Computed values

Q: What does vdW-DF2 give for BaSiTeO6 (space group P-6c2)?
A: The electron effective mass is 0.54 electron masses.

Task: estimate the DFT-PBEsol result for LuMgNO (space group P4/mmm).
Answer: electron effective mass 0.17 electron masses

Task: estimate the DFT-r2SCAN result for GeMgPb$_3$Te$_5$ (space group R3m).
Answer: electron effective mass 0.16 electron masses

Task: estimate the DFT-r2SCAN result for BeHgS$_4$Zn$_2$ (space group R3m).
Answer: electron effective mass 0.21 electron masses